Calculated properties

formula & symmetry & case & method & remark & result \\
\hline
Ti4NiC2 & #63 & Mn_Ni, 1/6 substitution & r²SCAN & - & ΔE_sub 1.44 eV \\
Au12AgZn3 & #123 & Zn_Au⁰ (site 5 of 5), 32 atoms per supercell, pure elements as reference & HSE & doubtful: it includes the strain energy of another functional's geometry & defect formation enthalpy ΔHf -0.11 eV \\
NiAu5 (1 0 0) surface & #12 & 17.5 Å thick & EAM (force field) & - & specific surface energy 1.13 J/m^2 \\
BaPtGa & P213 & (001) surface, 10.2 Å film & HSE & - & WF 2.89 eV \\
BaSrPtGe & R3m & Ga substituting for Ge, 1 in 7 & GGA-PBEsol & - & ΔE_sub 0.29 eV \\
La5Ag4Cu (1 0 1) surface & #123 & 10.8 Å thick & r²SCAN & - & specific surface energy 0.97 J/m^2 \\
Mg9GaSn2 & P4/mmm & Zn substituting for Sn, 1 in 8 & GGA-PBEsol & - & ΔE_sub 0.74 eV \\
La4RuIr & Cmmm & (100) surface, 9.4 Å film & GGA-PBEsol & - & theoretical E_gap 0.00 eV \\
Ba2SrIn & P1 & La substituting for Ba (11-fold site), 1 in 16 & HSE & - & density of states within about 0.4 eV of the Fermi energy 0.972 states/eV per atom \\
Co4NiPtAl6 & #12 & - & LDA & - & density of states within about 0.4 eV of the Fermi energy 0.570 states/eV per atom; spin polarization P close to the Fermi level 5.51 %; largest local magnetic moment (spin contribution) 0.340 μB \\
CdHgZnTe3 & #156 & - & r²SCAN & - & V/N 33.1 Å^3/atom \\
La2AsBi & #166 & Sn_Bi, 1/7 substitution & r2SCAN+SOC & - & density of states within about 0.4 eV of the Fermi energy 0.307 states/eV per atom \\
Mo2Zn9Al3 & #164 & Al_Zn⁰ (next to 2 Al, 2 Mo and 6 Zn), 42 atoms per supercell, pure elements as reference & r²SCAN & - & defect formation enthalpy ΔHf -0.05 eV \\
Ti2Ir9Ni & #123 & N_i⁰, 48-site supercell & HSE & - & density of states within about 0.4 eV of the Fermi energy 0.601 states/eV per atom \\
dilead trioxide & - & (001)-oriented film, ca. 9 Å thick, outermost lead exchanged for silicon & GGA-PBEsol & - & E_vac − E_CBM 5.53 eV \\
MoPd6Zn & #123 & Mo_Zn⁰, 32-site supercell & WC & - & density of states within about 0.4 eV of the Fermi energy 0.822 states/eV per atom \\